## LiYPdSi (space group F-43m)
PBEsol results
harmonic average of the effective mass of holes over crystal directions: 0.279 m₀
Hill-averaged shear modulus GH: 44.22 GPa
VRH Young's modulus: 116.2 GPa
elastic constant C11: 149.5 GPa
elastic constant C12: 81.25 GPa

## Rb2ZrCl4Br2 (space group I4/mmm, tetragonal)
r2SCAN results
remark: doubtful
harmonic average of the effective mass of holes over crystal directions: 1.432 m₀

## NaKAuAs (space group Ama2, orthorhombic)
SCAN+rVV10 results
harmonic average of the effective mass of holes over crystal directions: 0.695 m₀

## Sr3PbTe4 (space group Pmmm)
r2SCAN results
harmonic average of the effective mass of holes over crystal directions: 0.237 m₀